Calculated properties

clean Si(111)-2×2 with adatoms, band of the bend of SiH bonded to four Si (2 modes per cell) at the reacting site after the step SiH4(g) → SiH3* + H* (at an adatom and the nearest rest atom (bare Si and bare Si)), 1.5 nm² cell | PBEsol (remark: the product may have lower forms) | harmonic wavenumber (intensity-weighted mean) 542 cm-1
a-InGaZnO₄:H_i, averaged over O sites with 1 Ga + 2 Zn neighbours | r2SCAN (remark: a learned potential made the glass; not checked against measurements) | energy relative to the average O site (charge +1) -0.28 eV
CH₃CHI(ads) on Ru(0001) | rev-vdW-DF2 | shortest bond from adsorbate C to surface Ru 2.42 Å | shortest bond from adsorbate H to surface Ru 1.93 Å | shortest bond from adsorbate I to surface Ru 2.72 Å | longest C-H bond length within the adsorbate 1.22 Å | C-C bond length within the adsorbate 1.40 Å | C-I bond length within the adsorbate 2.10 Å
single Cl atom inserted into amorphous TaN, in one cell, at the most stable site, with nearby atoms Ta 2.48, Ta 2.49, Ta 2.50, N 2.71, N 2.79, N 2.81, Ta 3.02 Å away, without zero-point energy | RPBE on rescaled r²SCAN geometries (remark: not checked against measurements; a most stable site has a host atom moved to another place, and a lower one may have been missed; a learned potential made the glass) | solution energy at the most stable site (per atom, from Cl2 gas) -0.25 eV
isolated neutral Sr–Ag atom pair, putative electronic ground state | scalar-relativistic r²SCAN | energy of the next electron configuration found above the lowest (0.8 Å apart) 0.38 eV | energy of the next electron configuration found above the lowest (0.9 Å apart) 0.69 eV | energy of the next electron configuration found above the lowest (1 Å apart) 0.72 eV | energy of the next electron configuration found above the lowest (1.1 Å apart) 0.69 eV | energy of the next electron configuration found above the lowest (1.2 Å apart) 0.59 eV | energy of the next electron configuration found above the lowest (1.3 Å apart) 0.45 eV
amorphous SiO₂ with 4.1 OH per 100 Å² of surface, reaction O-H* + Hf(NMe2)4 → O-Hf(NMe2)3* + HNMe2 (Hf(NMe2)4 = tetrakis(dimethylamido)hafnium) at a full inhibitor layer of trimethoxy(propyl)silane (bound by Si(nPr)(OMe)3 + H* → SiC5H13O2* + CH4O; 2.8 per nm²), supercell area 1.45 nm², p_gas = 10 Pa | transition-state theory on optB88-vdW//r²SCAN+rVV10 (remark: not checked against measurements; from a constrained structure, not a true saddle; one patch of a glass that a learned potential made; the slab has a lower form; with estimated vibrations) | Arrhenius activation energy of the reaction from the adsorbed state (250 °C) 2.50 eV | log10 of the rate constant of the reaction from the adsorbed state in s⁻¹ (250 °C) -14.2 | log10 of the reaction probability per collision (250 °C) -25.3
the reaction BBr3* → BBr2* + Br* on W(110) | optB88-vdW//rev-vdW-DF2 (remark: not checked against measurements) | reaction energy (each species adsorbed separately) -2.68 eV
N at the Σ3(110) twist GB in bcc Mo, interstitial, 4.75 solute atoms/nm² | PBEsol + Landauer transport (remark: the same calculation in r2SCAN missed its lab check on pure metals' clean boundaries; may not be converged) | specific resistance added to the clean boundary's 0.149 fΩ m² | specific resistance 0.890 fΩ m² | mean electron reflection probability 51.6 % | Landauer conductance per area 0.5797 ×10¹⁵ S/m²
MoSi₂, (2 1 1̄) face, C11b structure, unreconstructed, vicinal to (110), second lowest-energy edge termination in PBEsol at midway chemical potentials, whose least coordinated atom is Si with 5 neighbours, with 1 more Si atom per period than the crystal and its terraces would have | PBEsol (remark: not checked against measurements) | work function 5.03 eV
AlH(Me-amd)* decomposition to AlH* and Me-amd* on Ir(111), Me-amd: N,N'-dimethylacetamidinate | harmonic transition-state theory on rev-vdW-DF2 (remark: this method missed its lab check on barriers) | log10 of the backward rate constant in s⁻¹ (300 °C, per site at unit coverages) 10.7
4H-SiC (space group P6₃mc), nitrogen replacing carbon complexed with a carbon vacancy, 4H polytype, charge 0, spin 1/2, on the hexagonal site of C and the quasi-cubic site of C, about Cs symmetry, nucleus: Si with 2 C at 2.01 Å and 3 Si at 2.37 to 2.63 Å, 2.63 Å from the atom with the most spin | DD-PBE0 on HSE06 geometries | net spin on the atom (in its Voronoi cell) 0.114 electrons
gas-phase dissociation Sb(SiMe3) → Sb + SiMe3 | CCSD(T)//ωB97X-D3(BJ) (remark: not checked against measurements) | bond dissociation energy at 0 K 2.21 eV
Ga₂O₃ in the amorphous phase, O atom (neighbours Ga at 1.83 Å (which has 4 O), Ga at 2.05 Å (6 O), Ga at 2.08 Å (4 O), Ga at 2.14 Å (5 O); 2.99 Å from the defect) at an O vacancy (charge +1; the missing O was bonded to 3 Ga; nearest metals Ga at 1.9 Å, Ga at 2.3 Å, Ga at 2.9 Å, Ga at 3.2 Å and Ga at 3.5 Å) | LAK on r²SCAN geometries (remark: not checked against measurements; a learned potential made the glass; this form is never the stable one in HSE06) | isotropic ¹⁷O hyperfine coupling -62.1 MHz | principal ¹⁷O hyperfine value (smallest in size) -52.9 MHz | principal ¹⁷O hyperfine value (middle in size) -53.2 MHz | principal ¹⁷O hyperfine value (largest in size) -80.1 MHz
a free-standing (011) film of 8 cation layers cut from monoclinic (P21/c) HfO2, with 3 HF taken up on each face per 37 Å² cell | r²SCAN+rVV10 (remark: not checked against measurements) | surface stress along the cell's 5.09 Å edge (positive if tensile) -0.53 N/m | surface stress perpendicular to the cell's 5.09 Å edge (positive if tensile) 0.22 N/m | magnitude of the shear surface stress along the cell's 5.09 Å edge 0.30 N/m
beta-Si₃N₄, platinum interstitial, charge 0, atom: Pt with 9 N at 2.37 to 2.92 Å and 5 Si at 2.67 to 3.06 Å, part of the defect | r²SCAN ΔSCF (remark: such values missed their lab check, which had only other elements) | core-level Pt 4f binding-energy shift (relative to Pt on Si's site at charge 0) -4.33 eV | initial-state part of the Pt 4f shift (relative to Pt on Si's site at charge 0) -4.94 eV | final-state (screening) part of the Pt 4f shift (relative to Pt on Si's site at charge 0) 0.61 eV
coherent epitaxial Ir film on Cu(111) | PBEsol (remark: the same calculation in r2SCAN+rVV10 missed its lab check on wetting; a stack has a lower form in a 2×2 cell) | energy per atom to add monolayer 2 from the unstrained bulk metal 0.68 eV | energy per atom to add monolayer 3 from the unstrained bulk metal 0.44 eV